First-principles data

According to harmonic transition-state theory on optB88-vdW//rev-vdW-DF2, the conversion of adsorbed CHCHC(O)CHCCHC and adsorbed oxygen into adsorbed CCHC(O)CHCCHC and adsorbed OH on Ru(0001) (remark: the same calculation in rev-vdW-DF2 missed its lab check on barriers) has a log10 of the forward rate constant in s⁻¹ at 200 °C, per site at unit coverages of -1.4, a log10 of the forward rate constant in s⁻¹ at 300 °C, per site at unit coverages of 1.2, a log10 of the forward rate constant in s⁻¹ at 400 °C, per site at unit coverages of 3.1 and a log10 of the site-normalized backward rate constant in s⁻¹ at unit coverages, 300 °C of 4.1.
At the harmonic transition-state theory on r²SCAN+rVV10//rev-vdW-DF2 level, SiIN(CH3)2* dissociation to N(CH3)2* + SiI* on Si-terminated MoSi2(112) (tetragonal phase) (remark: the same calculation in rev-vdW-DF2 missed its lab check on barriers) shows a log10 k_fwd (s⁻¹) at 200 °C of 11.1, a log10 k_fwd (s⁻¹) at 300 °C of 11.4 and a log10 k_fwd (s⁻¹) at 400 °C of 11.7.
At the harmonic transition-state theory on RPBE//rev-vdW-DF2 level, the reaction MoO2Br* → MoOBr* + O* on Mo(321) (remark: no saddle was found on the path) shows a log10 k_fwd (s⁻¹) at 200 °C of 7.7, a log10 k_fwd (s⁻¹) at 300 °C of 8.8, a log10 k_fwd (s⁻¹) at 400 °C of 9.5 and a log10 of the site-normalized backward rate constant in s⁻¹ at unit coverages, 300 °C of 3.9.
According to harmonic transition-state theory on r²SCAN+rVV10//rev-vdW-DF2, the elementary step SiCl2(CH3)2* + * → SiCl2CH3* + CH3* on Ir(111) (remark: the same calculation in rev-vdW-DF2 missed its lab check on barriers; a lower path, on which other bonds change too, may exist; further bonds break past the saddle) has a log10 k_fwd (s⁻¹) at 200 °C of 1.0, a log10 k_fwd (s⁻¹) at 300 °C of 2.8, a log10 k_fwd (s⁻¹) at 400 °C of 4.1, a log10 of the site-normalized backward rate constant in s⁻¹ at unit coverages, 300 °C of -8.0 and a log₁₀ of the surface reaction probability per collision from the gas phase at 300 °C of -7.1.
At the harmonic transition-state theory on optB88-vdW//rev-vdW-DF2 level, the loss of one F atom from adsorbed Al(CH3)F2 to the Rh(111) surface, leaving Al(CH3)F* and F* (remark: the same calculation in rev-vdW-DF2 missed its lab check on barriers; the saddle has no imaginary mode on a rigid slab) shows a log10 k_fwd (s⁻¹) at 200 °C of 1.0, a log10 k_fwd (s⁻¹) at 300 °C of 3.2, a log10 k_fwd (s⁻¹) at 400 °C of 4.7, a log10 of the site-normalized backward rate constant in s⁻¹ at unit coverages, 300 °C of 10.9 and a log₁₀ of the surface reaction probability per collision from the gas phase at 300 °C of -3.0.
At the harmonic transition-state theory on optB88-vdW//rev-vdW-DF2 level, the elementary step Ta(NH3)Br4* → Ta(NH3)Br3* + Br* on the N-terminated (10-11) surface of ε-phase TaN (remark: the same calculation in rev-vdW-DF2 missed its lab check on barriers) shows a log10 k_fwd (s⁻¹) at 200 °C of 12.2, a log10 k_fwd (s⁻¹) at 300 °C of 12.2, a log10 k_fwd (s⁻¹) at 400 °C of 12.2 and a log10 of the site-normalized backward rate constant in s⁻¹ at unit coverages, 300 °C of 0.7.
At the harmonic transition-state theory on optB88-vdW//rev-vdW-DF2 level, the reaction SiHN(C(CH3)(NCH(CH3)2))(CH(CH3)2)* → iPr-amd* + SiH* on Ni-terminated δ-Ni2Si(100) (axes b < a < c) (iPr-amd: N,N'-diisopropylacetamidinate) (remark: the same calculation in rev-vdW-DF2 missed its lab check on barriers) shows a log10 k_fwd (s⁻¹) at 200 °C of 5.0, a log10 k_fwd (s⁻¹) at 300 °C of 6.4, a log10 k_fwd (s⁻¹) at 400 °C of 7.4 and a log10 of the site-normalized backward rate constant in s⁻¹ at unit coverages, 300 °C of 5.7.